[r²SCAN] ST12 germanium: energy relative to the lonsdaleite phase = 151.1 meV per atom